{"formula": "Pnma NiSi (111) on top of P63/mmc Al5C3N (0001)", "xc": "r2SCAN+rVV10", "shortest distance across [Å]": 2.01, "interface dipole [eV]": 1.20}
{"formula": "P63/mmc Zr(0001) on Fm-3m Li3Sb(100), fit 3", "xc": "r2SCAN+rVV10", "shortest distance across [Å]": 2.71, "interface dipole [eV]": 2.86}
{"formula": "I4/mcm Ni2B (101) contact to I-42d AgGaS2 (110)", "xc": "r2SCAN+rVV10 with HSE06 band edges", "remark": "this method failed a lab check: a barrier's change between two metals on one substrate", "electron barrier [eV]": 0.833, "hole barrier [eV]": 1.44}
{"formula": "junction between Cd0.5625Zn0.4375Se and Cd0.375Mg0.625S0.125Se0.6875Te0.1875, pseudomorphic on Cd0.375Mg0.625S0.125Se0.6875Te0.1875(001)", "xc": "HSE06+SOC", "electron barrier from the first layer into the second [eV]": 0.503, "hole barrier from the first layer into the second [eV]": 0.218, "computed first layer's gap [eV]": 1.56, "computed second layer's gap [eV]": 2.28}
{"formula": "Fm-3m ThP (100) on top of Fm-3m TiC (100)", "xc": "r2SCAN+rVV10", "work of separation [J/m²]": 1.53, "shortest distance across [Å]": 2.66, "contact potential [eV]": -1.70}
{"formula": "junction between Cd0.6875Zn0.3125Te and Zn0.25Cd0.3125Mg0.4375Te, pseudomorphic on Zn0.375Cd0.625Te(001)", "xc": "HSE06+SOC", "electron barrier from the first layer into the second [eV]": 0.356, "hole barrier from the first layer into the second [eV]": 0.323, "computed first layer's gap [eV]": 1.40, "computed second layer's gap [eV]": 2.08}
{"formula": "I41md TaAs (001) on top of P63/mmc VP (10-10)", "xc": "r2SCAN+rVV10", "work of separation [J/m²]": 1.46, "shortest distance across [Å]": 2.31, "contact potential [eV]": -0.513}
{"formula": "P21/c ZrO2(11-1) on Pmn21 Ag3PS4(100), fit 2", "xc": "r2SCAN+rVV10", "work of separation [J/m²]": 0.728, "shortest distance across [Å]": 2.17, "interface dipole [eV]": -0.267}
{"formula": "Fm-3m Cu(111) on I-4 BAsO4(100)", "xc": "r2SCAN+rVV10 with HSE06 band edges", "remark": "this method failed a lab check: a barrier's change between two metals on one substrate", "electron barrier [eV]": 1.57, "hole barrier [eV]": 5.18}
{"formula": "AuLu on amorphous Al2O3", "xc": "DFT (r2SCAN)", "remark": "a learned potential made the glass; this method failed a lab check: effective work function on HfO₂", "effective work function [eV]": 3.42}
{"formula": "P4/nmm TaMoN (001) on top of F-43m TbNiSb (110)", "xc": "r2SCAN+rVV10", "remark": "this method failed a lab check: work of separation", "work of separation [J/m²]": 1.69}
{"formula": "C2/c Nb2O5 (100) on top of Cmc21 Mg2PN3 (100)", "xc": "r2SCAN+rVV10", "work of separation [J/m²]": 2.33, "shortest distance across [Å]": 2.00, "interface dipole [eV]": 2.51}
{"formula": "Cd0.9375Mg0.0625Te/InSb on In0.75Al0.25Sb(110)", "xc": "HSE06+SOC", "hole barrier from the first layer into the second [eV]": -0.814, "computed first layer's gap [eV]": 1.36}
{"formula": "P63/mmc Er (10-11) contact to F-43m BeSe (110)", "xc": "r2SCAN+rVV10 with HSE06 band edges", "remark": "this method failed a lab check: a barrier's change between two metals on one substrate; 4f levels left out", "electron barrier [eV]": 1.07, "hole barrier [eV]": 2.26}
{"formula": "P63/mmc TlInS2 (0001) on top of R-3m NaInS2 (10-11)", "xc": "r2SCAN+rVV10", "work of separation [J/m²]": 0.525, "shortest distance across [Å]": 2.64, "interface dipole [eV]": 0.0364}
{"formula": "Fm-3m CaTe(100) on Fd-3m ZnAl2S4(100)", "xc": "r2SCAN+rVV10", "work of separation [J/m²]": 0.262, "shortest distance across [Å]": 2.71, "interface dipole [eV]": -0.759}
{"formula": "MgZn4Se5", "sg": "I-4", "xc": "HSE06 with spin-orbit coupling where it matters, at 300 K", "density-of-states mass of the electrons in HSE06 [mₑ]": 0.15}
{"formula": "Ta/ZnS (001) Schottky junction", "xc": "DFT (r2SCAN)", "interface energy [J/m²]": 0.124}
{"formula": "Fm-3m Ag (110) on top of Pmn21 Cu2HgSiS4 (010)", "xc": "r2SCAN+rVV10", "shortest distance across [Å]": 2.58, "interface dipole [eV]": -0.300}
{"formula": "Bi4Se3S3", "sg": "Pmc21", "case": "(001) surface", "xc": "r2SCAN+D4", "surface energy [J/m2]": 0.25}
{"formula": "Y on BAs(001)", "xc": "DFT (r2SCAN)", "interface energy [J/m²]": -2.09}
{"formula": "Zn (0001)/SrF2 (111)", "xc": "r2SCAN+rVV10", "remark": "this method failed a lab check: a work of adhesion's change between two substrates", "work of separation [J/m²]": 0.370, "work of adhesion (at most twice the metal's surface energy) [J/m²]": 0.372, "contact angle [degrees]": 111}
{"formula": "P6/mmm TiB2 (0001) on top of Pmn21 Cu2MgSiS4 (010), fit 2", "xc": "r2SCAN+rVV10", "shortest distance across [Å]": 2.32, "interface dipole [eV]": 0.392}
{"formula": "Im-3m Mo (110) on top of Fm-3m Ar (111), fit 2", "xc": "r2SCAN+rVV10", "shortest distance across [Å]": 3.94, "interface dipole [eV]": 0.394}